Simulation summary

LDA gives a niobium substitutional on zirconium (NbZr) (site 1 of 3) in trigonal ordered Hf0.25Zr0.75S1.75Se0.25 [P3m1, #156] (site fraction 1/9) (remark: doubtful: the moment doesn't fit the electron count, so bands are partly filled on this k-mesh) a calculated HOMO-LUMO energy gap ΔE_HL of 0.000 eV.
N12 gives the (100) surface of LaSb2 [P4/nmm] (9.0 Å film) a surface energy γ of 0.6 J m⁻².
SOGGA predicts that Y6RuRh5 [Cmmm] (remark: doubtful: it includes the strain energy of another functional's geometry) has a formation energy per atom of -0.7 eV atom⁻¹.
HSE06 gives a (100) film of Mn2AlSi (about 8 Å thick (on the ordered crystal's own axes), with Ga for the outermost Al) a magnetization M of 1.6 μB/atom.